Calculated properties

r²SCAN on r²SCAN+rVV10 geometries gives a surface Zr atom (bonded to 6 O, and to O of the adsorbate; 1.3 Å below the adsorbate-free surface's top heavy atom) beside the adsorbed product of the step O-Hf(NEtMe)3* + H2O → O-Hf(NEtMe)2(OH)* + HNEtMe (earlier: Hf(NEtMe)4 binds at O-H and loses NEtMe as HNEtMe) on hydroxylated monoclinic ZrO2(-111), with 4.5 bridging OH per nm² (coverage 0.75 per nm²) (remark: the product may have lower forms) a Bader atomic charge q(Zr) in the electronic ground state of 2.68 e. r2SCAN predicts that La on Zr's site next to Sr on Hf's site in HfZrO4 [Pc] (polar orthorhombic phase, Hf and Zr in alternate (001) planes, charge -1, atom: Zr with 8 O at 1.99 to 2.56 Å, 3.8 Å from the defect) has a ground-state q_Bader(Zr) of 2.64 e and a change in Zr Bader charge relative to the perfect crystal of -0.03 e. r2SCAN predicts that a zirconium-on-scandium substitution (Zr_Sc) in ScAl3 [Pm-3m] has a Zr Bader charge of 0.84 e, a μ(Zr) of 0 Bohr magnetons and a minimum Zr-Al distance of 2.90 Å. r²SCAN on r²SCAN+rVV10 geometries gives a Zr atom (in C9H17N2Zr; bonded to 2 N and 5 C, and to 2 O of the surface) of the adsorbed product of the step O-H* + ZrCp(NMe2)3 → O-Zr(C5H5)(NMe2)2* + HNMe2 on a-HfO2 with OH coverage of 6.7 nm⁻² (coverage 0.84 per nm²) (remark: one small patch, and a learned potential made the glass; the product may have lower forms) a Bader atomic charge q(Zr) in the electronic ground state of 2.40 e, a Bader charge on Zr in the core-hole state, including the charge of the hole of 2.32 e and a Bader electrons gained by the adsorbate upon core-hole creation (overestimates the charge transfer) of 0.34. r2SCAN gives the phosphorus-hydrogen pair (P_Si–H_i) in zircon (ZrSiO4) (charge 0, atom: Zr with 8 O at 2.12 to 2.30 Å, 3.1 Å from the defect) a ground-state q_Bader(Zr) of 2.74 e and a change in Zr Bader charge relative to the perfect crystal of -0.01 e. r²SCAN on r²SCAN+rVV10 geometries predicts that a Zr atom (in C9H17N2Zr; bonded to 2 N and 5 C, and to Si of the surface) of the adsorbed product of the step Si-H* + ZrCp(NMe2)3 → Si-Zr(C5H5)(NMe2)2* + HNMe2 on Si0.5Ge0.5(100)(2×1) surface with one hydrogen atom bonded to each end of every dimer (coverage 0.82 per nm²) (remark: one random arrangement of the alloy; the product may have lower forms) has a Bader atomic charge q(Zr) in the electronic ground state of 2.11 e, a Bader charge on Zr in the core-hole state, including the charge of the hole of 1.88 e and a Bader electrons gained by the adsorbate upon core-hole creation (overestimates the charge transfer) of 0.44. r2SCAN gives substitutional Zr on the Ti site in amorphous TiB2 (mean over sites) (remark: a learned potential made the glass) a net Bader charge of Zr of 1.52 e, a Bader volume of Zr of 12.6 Å^3, a magnetic moment per Zr atom of 0 Bohr magnetons and a first-neighbour distance of the Zr atom of 2.35 Å. r2SCAN predicts that a zirconium-on-molybdenum substitution (Zr_Mo) in MoP [P-6m2] has a Zr Bader charge of 1.58 e, a μ(Zr) of 0 Bohr magnetons, a defect relaxation volume of 7.5 Å^3, a minimum Zr-P distance of 2.54 Å and a minimum Zr-Mo distance of 3.20 Å. r²SCAN on r²SCAN+rVV10 geometries predicts that a Zr atom (bonded to 4 N, and to As of the surface) of intact adsorbed Zr(NMe2)4 on clean GaAs(110) slab (coverage 0.74 per nm²) has a Bader atomic charge q(Zr) in the electronic ground state of 2.29 e. r2SCAN gives the zirconium-potassium pair (Zr_Si–K_i) in quartz (SiO2) [P3221] (charge +1, atom: Zr with 4 O at 1.93 to 1.96 Å, part of the defect) a ground-state q_Bader(Zr) of 2.63 e. r²SCAN on r²SCAN+rVV10 geometries predicts that a Zr atom (in Cl3Zr; bonded to 3 Cl, and to 2 O of the surface) of the adsorbed product of the step O-H* + ZrCl4 → O-ZrCl3* + HCl on germanium (100) surface (2×1) whose dimers each carry one hydrogen atom and one OH group, with all the groups on the same side of the row (coverage 0.78 per nm²) (remark: the product may have lower forms) has a Bader atomic charge q(Zr) in the electronic ground state of 2.45 e. r²SCAN on r²SCAN+rVV10 geometries gives a Zr atom (in C7H12NOZr; bonded to O, N and 5 C, and to O of the surface) of the adsorbed product of the step O-Zr(C5H5)(NMe2)2* + H2O → O-Zr(C5H5)(NMe2)(OH)* + HNMe2 (earlier: ZrCp(NMe2)3 binds at O-H and loses NMe2 as HNMe2) on a-Ta2O5 with OH coverage of 4.7 nm⁻² (coverage 0.79 per nm²) (remark: one small patch, and a learned potential made the glass; the surface is metastable, as it has a lower form; the product may have lower forms) a Bader atomic charge q(Zr) in the electronic ground state of 2.40 e, a Bader charge on Zr in the core-hole state, including the charge of the hole of 2.34 e and a Bader electrons gained by the adsorbate upon core-hole creation (overestimates the charge transfer) of 0.26.